DFT results

compound, space group, case, theory, result, experiment
TaIr2Al, P4/mmm, -, PBEsol, elastic stiffness constant C13 192.3 GPa; elastic stiffness constant C33 423.7 GPa; elastic stiffness constant C44 163.8 GPa; ħω_p (directional average) 6.762 eV; intraband plasma energy for polarisation parallel to the basal plane 6.662 eV; Drude plasma energy ħω_p along the c axis 6.956 eV, -
Cu3Au-type PtCu3, -, -, PBE, atomic volume 13.0 Å^3/atom, -
Hf2WCN2, P3m1, -, PET-MAD-S 1.6 (machine-learned potential), lowest optical phonon frequency at Γ (imaginary shown as negative) 95.20 cm-1, -
Nb2TiC3, P-3m1, -, PBE, ΔEf -0.74 eV per atom, -
CsCl-type RhAl, -, -, optB88-vdW, atomic volume 13.6 Å^3/atom, -
zinc-blende InP, F-43m, at 3 GPa, HSE06@PBE, calculated energy band gap 1.59 eV, "InP (sphalerite, F-43m) at ambient pressure: band gap 1.3 eV"
Sn7Ge, P-43m, -, PBEsol, theoretical density 5.638 g/cm3; mean NN distance 2.739 Å; a-axis length 6.433 Å; average distance between Ge and its 4 nearest neighbours 2.692 Å; average distance between Sn and its 4 nearest neighbours 2.800 Å, -
ordered Zr0.5Ti0.5C, P4/nmm, "m/n superlattice, m = 2, n = 2", PBEsol, θD^el 790.1 K, -
zinc-blende BP, F-43m, "+2% uniaxial strain along [111], other dimensions held", PBEsol, E_strained − E_unstrained 5.793 meV/atom; uniaxial stress (tension positive) 7.968 GPa, -
YGaN2, P-4m2, "-3% equibiaxial strain in (001), other strain components zero", PBEsol, mean NN distance 2.020 Å; minimum first-shell distance around Ga 1.968 Å; longest Ga bond length in the first coordination shell 1.968 Å, -
AlN, -, -1% isotropic strain within the (0001) plane, PBEsol, conduction-band effective mass 0.30 m_0, -
GaBP2, P3m1, +1.2% isotropic strain within the (0001) plane, PBEsol, conduction-band effective mass 0.32 m_0, -